Computed values

Compound  Symmetry  Functional  Bulk modulus K [GPa]
In8Sr3BaGe15  R3  r2SCAN  46
AlTi2C2  P-6m2  r2SCAN  184
Fe4CoTe4  Pmm2  r2SCAN  37
Co5V3TiScLi3Ge5  Imm2  r2SCAN+rVV10  162
TiHfCu3LiO6  C2  r2SCAN+U  114
AlCoO3  R3c  r2SCAN+U  263
Fe5Co2S8  P-42m  r2SCAN  50
La3GaN4  Pmc21  r2SCAN  88
C15 Rh2La  Fd-3m  r2SCAN  146
Sr2HgTaO6  P-1  r2SCAN+D3  118
NH4In4IBr4  P2_1/m  r2SCAN+rVV10  17
La2SrB15H2  I4/mmm  r2SCAN  127
Ni5SiO8  F-43m  r2SCAN+U  203
Ga2In7Ni9  P6/mmm  r2SCAN  122
Bi2GaCsSb2  Pnma  r2SCAN+rVV10  25
BeHg6  R-3  r2SCAN  36
molybdenum trioxide  Pmc2_1  r2SCAN+rVV10  115
TiBaSb  P4/nmm  r2SCAN  24
RuCoSi2  P4/mmm  r2SCAN  252
Ca2SrO3  P-3m1  r2SCAN  108
CuLi2PO4  Pmn2_1  r2SCAN+U  88
AuSbTe  P-1  r2SCAN+rVV10  35
Pt2B  Pnnm  r2SCAN  240
Pr2K4Se3S4  P2  r2SCAN+rVV10  34